With PW91, we obtain for Fe₆GeSi (P4/mmm) ((001) plane strained biaxially by -1%) a DOS within ~0.2 eV of EF of 0.735 states/eV per atom, a spin polarisation in the vicinity of the Fermi level of -63.10 % and a largest local magnetic moment (spin contribution) of 2.180 μ_B.
Calculations on Ni₄HfZrSi₄ (Cmmm) with DFT (PBE) yield a DOS within ~0.2 eV of EF of 0.531 states/eV per atom.
With DFT (PBE), we obtain for FeRu (Pm3̄m) a DOS within ~0.2 eV of EF of 1.273 states/eV per atom, a mean carrier speed at the Fermi energy of 4.045 10⁵ m/s, a spin polarisation in the vicinity of the Fermi level of -19.35 % and a largest local magnetic moment (spin contribution) of 2.436 μ_B.
Calculations on C54 TiSi2 (Fddd) (+0.75% uniaxial strain along [100]) with DFT (r2SCAN) yield a DOS within ~0.2 eV of EF of 0.349 states/eV per atom.
Calculations on CaZrSb₂ (R3̄m) (in the CaZrBi₂ lattice) with DFT (LDA) yield a DOS within ~0.2 eV of EF of 0.253 states/eV per atom and a mean carrier speed at the Fermi energy of 5.818 10⁵ m/s.
Calculations on La₃Pb₇ (Cmmm) with DFT (PBEsol) yield a DOS within ~0.2 eV of EF of 0.572 states/eV per atom.
Calculations on nickel selenide (P4/nmm) with DFT (LDA) yield a DOS within ~0.2 eV of EF of 1.293 states/eV per atom and a mean carrier speed at the Fermi energy of 2.890 10⁵ m/s.
With revPBE, we obtain for NbSF₂ (P4/mmm) ((001) plane strained biaxially by -4.5%) a DOS within ~0.2 eV of EF of 0.413 states/eV per atom, a mean carrier speed at the Fermi energy of 5.445 10⁵ m/s, an elastic strain energy of 75.03 meV per atom and an average of the two in-plane principal stresses (tension taken as positive) of -15.18 GPa.
With GFN1-xTB (tight binding), we obtain for SnSi₃C₂Ge₂ (Cm) (under biaxial strain of +1% in the (010) plane, other dimensions fixed) a DOS within ~0.2 eV of EF of 0.260 states/eV per atom, an elastic strain energy of 2.584 meV per atom and an average of the two in-plane principal stresses (tension taken as positive) of 2.197 GPa.
Calculations on GeBiInTe₄ (I4̄m2) with DFT (LDA) yield a DOS within ~0.2 eV of EF of 0.415 states/eV per atom.
Calculations on TaMoCN (R3m) with DFT (PBEsol) yield a DOS within ~0.2 eV of EF of 0.347 states/eV per atom and a mean carrier speed at the Fermi energy of 5.800 10⁵ m/s.
Calculations on PtCo₃GeS₂ (R3̄m) with DFT (LDA) yield a DOS within ~0.2 eV of EF of 1.129 states/eV per atom, a spin polarisation in the vicinity of the Fermi level of 1.30 % and a largest local magnetic moment (spin contribution) of 0.457 μ_B.
With DFT (PBE), we obtain for Cs2TlVF6 (Fm-3m) (remark: doubtful: the average over energy may be far from the value at the Fermi level itself, and can even change the other way) a DOS within ~0.2 eV of EF of 0.765 states/eV per atom.
With DFT (PBE), we obtain for CrTiN₂ (P6₃/mmc) (in the CrMoN₂ lattice) a DOS within ~0.2 eV of EF of 0.624 states/eV per atom, a spin polarisation in the vicinity of the Fermi level of -27.22 % and a largest local magnetic moment (spin contribution) of 1.456 μ_B.
Calculations on Mo₂CSi (R3̄m) with DFT (LDA) yield a DOS within ~0.2 eV of EF of 0.768 states/eV per atom and a mean carrier speed at the Fermi energy of 3.932 10⁵ m/s.
With DFT (LDA), we obtain for RhPt (R3̄m) ([11̄00]–[112̄0] shear strain: +1.2%) a DOS within ~0.2 eV of EF of 1.676 states/eV per atom and a mean carrier speed at the Fermi energy of 4.365 10⁵ m/s.